- RhCl(CO)₂* dissociation to Rh(CO)₂* + Cl* on CO/Rh(211) with 7.5 CO species/nm², supercell area of 1.07 nm²: r²SCAN+rVV10//rev-vdW-DF2 (remark: the same calculation in rev-vdW-DF2 missed its lab check on clean surfaces' barriers; the slab's lower magnetic state isn't used) activation barrier from the adsorbed reactant 0.63 eV
- reaction Ru(Me-amd)2(CO)2* → Ru(CH3NC(CH3)NCH2)(Me-amd)(CO)2* + H* on Ru(0001) precovered with 1.9 Me-amd per nm², 1.59 nm² cell, Me-amd: N,N'-dimethylacetamidinate: r²SCAN+rVV10//rev-vdW-DF2 (remark: the same calculation in rev-vdW-DF2 missed its lab check on clean surfaces' barriers) activation barrier from the adsorbed reactant 0.45 eV, energy of the transition state relative to the gas-phase reactant -3.78 eV